DFT results

1. tetragonal CuTa2As4 (No. 115): PBEsol ΔEf -0.12 eV/atom
2. monoclinic PbSnAu2Li2O4 (No. 5): HSE06 ΔEf -0.98 eV/atom
3. cubic SnSrBa (No. 216): PBEsol ΔEf -0.59 eV/atom
4. tetragonal CdRb2F2Cl2 (No. 139): AM05 ΔEf -2.21 eV/atom
5. tetragonal CuV2Si (No. 123): PBEsol ΔEf -0.30 eV/atom
6. monoclinic TlHSe (No. 6): RPA@r2SCAN (remark: doubtful: it includes the strain energy of another functional's geometry) ΔEf -0.19 eV/atom
7. trigonal Ge3S4Te2 (No. 156): r2SCAN+rVV10 ΔEf -0.16 eV/atom
8. Ca2Al2O5 (Ima2): MACE-MPA-0 (machine-learned potential) ΔEf -3.18 eV/atom; vs observed: Ca2Al2O5 (amorphous): formation enthalpy = -695 kcal/mol (298 K, glass)
9. NaRbBi2S4 (C2): PBEsol ΔEf -0.71 eV/atom
10. rhombohedral Al4GaN5 (No. 160): r2SCAN ΔEf -1.41 eV/atom
11. trigonal Mo3WN4 (No. 164): MACE-MPA-0 (machine-learned potential) ΔEf -0.37 eV/atom
12. cubic RhMn4Ta (No. 216): WC ΔEf -0.19 eV/atom
13. rhombohedral Sc2Se3 (No. 167): PBEsol ΔEf -1.68 eV/atom
14. rhombohedral NiZnLa2O6 (No. 148): HSE06 ΔEf -2.35 eV/atom
15. monoclinic BiAlSe (No. 11): rVV10 ΔEf -0.41 eV/atom
16. orthorhombic Mo4C3Si (No. 25): rev-vdW-DF2 (remark: doubtful: it includes the strain energy of another functional's geometry) ΔEf 0.01 eV/atom